Compound & Symmetry & Case & Method & Remark & Result \\
\hline
Al$_{2}$PAs & P$\bar{4}$m2 & - & GFN1-xTB (tight binding) & without LO-TO splitting & highest optical phonon frequency at Γ 389 cm^-1 \\
KAgBr$_{2}$ & P$\bar{3}$m1 & - & PET-MAD-S 1.6 (machine-learned potential) & - & E$_{f}$ -1.3 eV/atom \\
Ga$_{2}$AlSbAs$_{2}$ & P3m1 & - & DFT (LDA) & - & volume per atom 24 Å^3/atom \\
PdTa$_{2}$Se$_{5}$ & - & 2D sheet & DFT-PBEsol & - & a-axis lattice constant 3.477 Å; cell length b 15.70 Å; ⟨d$_{NN}$⟩ 2.535 Å; out-of-plane distance between the outermost atoms 4.780 Å \\
hcp metallic rhodium & - & +0.8% uniaxial deformation along [11$\bar{2}$0] & GFN1-xTB (tight binding) & without LO-TO splitting & highest optical phonon frequency at Γ 183 cm^-1 \\
SnSi$_{3}$Ge$_{4}$ & Amm2 & (010) plane strained biaxially by -2.4% & DFT-HSE06 & - & theoretical lowest direct bandgap 0.293 eV \\
Ba3SrSi8 & R32 & +0.8% biaxial strain in the (11-20) plane & DFT-PBEsol & - & total energy per atom referenced to zero strain 1.160 meV atom⁻¹; half-trace of the in-plane stress tensor (compression negative) 0.988 GPa \\
Hf$_{3}$Se$_{5}$Te & - & 2D sheet, uniaxial strain of +1.6% parallel to the shortest primitive vector, no Poisson relaxation & HSE06@PBE & - & theoretical lowest direct bandgap 2.124 eV \\
antiperovskite Ca3SnO & Pm-3m & - & DFT (LDA) & doubtful & frequency of the lowest Γ-point optical mode (negative values denote imaginary frequencies) 122.3 cm^-1 \\
VGaC₂ & P6₃mc & - & DFT-PBE & - & volume per atom 12 Å^3/atom \\
TiWCr$_{2}$C$_{2}$ & P4mm & ε = +1.5% along [110], all other strain components zero & vdW-DF-cx & - & near-Fermi-level density of states (DOS, window half-width ≈ 0.2 eV) 0.602 states/eV per atom \\
YCd$_{2}$Ge$_{2}$ & P$\bar{3}$m1 & at the lattice parameters of YAl$_{2}$Ge$_{2}$ & WC & - & near-Fermi-level density of states (DOS, window half-width ≈ 0.2 eV) 0.325 states/eV per atom \\
Mg3Si2GeP6 & P31m & - & DFT-r2SCAN & - & near-Fermi-level density of states (DOS, window half-width ≈ 0.4 eV) 0.167 states/eV per atom \\
SnSiGe2 & P3m1 & +2.4% uniaxial strain along [1-100] & GFN1-xTB (tight binding) & - & total energy per atom referenced to zero strain 2.421 meV atom⁻¹; axial stress under uniaxial loading (tensile positive) 1.444 GPa \\
SnMgSe2 & P4mm & at 3 GPa & PBE+D3(BJ) & - & near-Fermi-level density of states (DOS, window half-width ≈ 0.2 eV) 0.186 states/eV per atom; mean carrier speed at the Fermi energy 5.091 10⁵ m/s \\
SnSi4C5 & P3m1 & -3% uniaxial strain along [1-100] & GFN1-xTB (tight binding) & - & electron effective mass m* 0.69 m_e \\